aminated (001) surface of monoclinic HfO2 with 3.8 bridging NH2 and 3.8 bridging OH groups per nm², O atom (in ClMoO2; bonded to Mo, and to Hf of the surface) of the adsorbed product of the step N-H* + MoO2Cl2 → N-MoO2Cl* + HCl, coverage 0.95 per nm²; r2SCAN ΔSCF on r2SCAN+rVV10 geometries (remark: its lab check passed, but had no case like this; the surface is metastable, as it has a lower form; the product may have lower forms); O 1s BE (vs. E_vac of the adsorbate-free surface, one-point calibration to experiment): 534.76 eV; O 1s chemical shift referenced to the substrate's own O 1s line: 0.05 eV; initial-state part of BE(O 1s) − BE(substrate O 1s): 0.42 eV; core-hole screening contribution to the O 1s BE shift relative to the substrate signal: -0.37 eV
clean (110) facet of W, bis(ethylbenzene)molybdenum adsorbed on a full inhibitor layer of aniline (bound by aniline → C6H6N* + ½ H2; 2.0 per nm²), 1.48 nm² cell; rev-vdW-DF2//r2SCAN+rVV10 (remark: not checked against measurements; a structure isn't fully relaxed); molecular E_ads, negative for exothermic adsorption: -1.01 eV
bare (100) face of TiN, reaction RuCp2 → C10H9Ru* + H* (by C-H scission, with the H going to the surface's N; RuCp2 = bis(cyclopentadienyl)ruthenium) at a full inhibitor layer of ethanol (bound by EtOH → C2H5O* + ½ H2; 6.7 per nm²), less one molecule per cell,, 1.78 nm² cell; r2SCAN+rVV10 (remark: not checked against measurements; a lower path may exist; its electronic state is in doubt); Ea from the adsorbed state: 2.41 eV
a-SiO2 (4.1 OH/nm²), reaction [C4H12NSi]* + Ru(PhEt)(Et-chd) → [C4H12NSi]Ru(PhEt)* + Et-chd (Ru(PhEt)(Et-chd) = (1-ethyl-1,4-cyclohexadiene)(ethylbenzene)ruthenium) at a full inhibitor layer of bis(dimethylamino)dimethylsilane (bound by SiMe2(NMe2)2 + H* → SiC4H12N* + C2H7N; 2.1 per nm²), 1.45 nm² cell; r2SCAN+rVV10 (remark: not checked against measurements; one patch of a glass that a learned potential made; the separated products may be too high; the slab has a lower form); net reaction energy with reactants and products at infinite separation: 2.09 eV
gaseous Si(nPr)Cl2, name: dichloro(propyl)silicon; ωB97M-V//ωB97X-D3(BJ); Si 3p component of the MO emptied upon vertical ionization: 44 %; Cl 3p component of the MO emptied upon vertical ionization: 22 %; Si 3s component of the MO emptied upon vertical ionization: 17 %; C 2p component of the MO emptied upon vertical ionization: 10 %; fraction of the vertically ionized orbital outside the occupied free-atom shells: 4 %; hole-orbital RMS radius (vertical ionisation): 1.9 Å
AlCl3 adsorbed on hydroxylated α-Al2O3(0001), with 15.3 bridging OH per nm², coverage 0.73 per nm², intact; r2SCAN+rVV10; E_def,surf: 0.89 eV; adsorbate strain energy (distortion/interaction analysis): 0.96 eV; interaction energy between the distorted adsorbate and distorted surface: -4.42 eV; adsorption energy contribution from nonlocal vdW correlation: -0.37 eV; ΔZPVE upon adsorption: 0.04 eV; maximum harmonic frequency of the adsorbate: 647 cm⁻¹
2H-MoS2 [P63/mmc], interstitial Al; DD-RSH-CAM + a hydrogenic model with r2SCAN's band mass (remark: a lower state may be missing; this method missed its lab check); (+/0) charge transition level above the VBM: 1.38 eV; (+/0) charge transition level below the CBM: 0.09 eV
second intermediate in the aqueous cleavage of the Si-N bond of Si(OH)3-NHSi(OH)3 (a cluster model of silicon nitride) by F⁻, 3 further explicit waters, etchant at 1 mol/L, associative path; at this point: adduct; B3LYP-D4/C-PCM; distance between the central Si and the leaving N: 2.012 Å; internuclear separation R(Si–F) of the new bond: 1.710 Å; angle between the newly formed bond and the leaving-group bond: 176 deg
cubic RhSi [P213], free-standing 0.59 nm diameter [100] nanowire, 10 atoms per repeat, as Rh5Si5; PBEsol + non-self-consistent spin-orbit coupling on rescaled r2SCAN geometries (remark: partly reconstructed from the ideal cut); g(EF), electronic density of states per atom at the Fermi level: 0.103 states/(eV atom)
surface-hydroxylated m-ZrO2(-111) having 4.5 bridging hydroxyls (OH) per nm² and then taking up 6.0 HF/nm², removal of one surface atom as ZrF4(g), 1.33 nm² cell; HSE06//r2SCAN+rVV10 (remark: not checked against measurements; a rebuilt layer, which a real surface needn't reach; an upper bound); removal energy at the easiest site found, with any ligands taken from the surface: 4.44 eV
Ru(0001)-(2×2) with 0.25 ML of O in hcp sites, C atom (bonded to 3 H, and to Ru of the surface) of intact adsorbed AlMe3, coverage 0.99 per nm²; r2SCAN ΔSCF on r2SCAN+rVV10 geometries (remark: not checked against measurements; partly dissociated, with a bond stretched by over 18%; at best metastable, as a reacted form is lower); shift in C 1s binding energy from that of C bonded to 3 H and Al in gaseous trimethylaluminum (TMA), after adding the surface's pre-adsorption work function: -0.53 eV; initial-state part of the C 1s shift (relative to C bonded to 3 H and Al in gaseous AlMe3, after adding the adsorbate-free surface's work function): 2.52 eV; final-state (screening) part of the C 1s shift (relative to C bonded to 3 H and Al in gaseous AlMe3, after adding the adsorbate-free surface's work function): -3.05 eV
amorphous Si3N4 bearing 4.3 fluorine atoms and 4.3 NH groups per square nanometer, reaction N-H* + HfCl4 → N-HfCl3* + HCl, 1.16 nm² cell; ωB97M-V//r2SCAN+rVV10 (remark: not checked against measurements; its edge-sharing tetrahedra may be unusually reactive; one patch of a glass that a learned potential made; the slab has a lower form); ΔEr for forming the adsorbed products from the non-interacting reactants: -0.07 eV; net reaction energy with reactants and products at infinite separation: 0.26 eV; reaction energy for desorption of the gaseous product: 0.33 eV
cubic Au [Fm-3m], free-standing 1.31 nm diameter [111] nanowire, 55 atoms per repeat, 300 K, current along the wire, by projection on atomic spheres; DFT-r2SCAN; ballistic conductance projected onto the under-coordinated atoms, normalised to the total: 67.0 %
gas-phase dissociation Nb(NtBu)F2 → Nb(NtBu)F + F; r2SCAN-D4//ωB97X-D3(BJ) (remark: not checked against measurements); dissociation energy at 0 K: 6.44 eV
lone Ni adatom on a suspended 1H-MoS2 sheet, one layer thick, strained 2% in biaxial tension, with two nearest S vacancies on opposite surfaces; RPBE on r2SCAN+rVV10 geometries (remark: not checked against measurements; the top is a crossing of two electronic states); trans-sheet penetration energy barrier measured from the as-landed position: 1.57 eV
removal of a neutral PF3 fragment from RhH(PF3)4⁺ in vacuum to leave RhH(PF3)3⁺; ωB97M-V//ωB97X-D3(BJ) (remark: not checked against measurements); E_diss at 0 K: 1.32 eV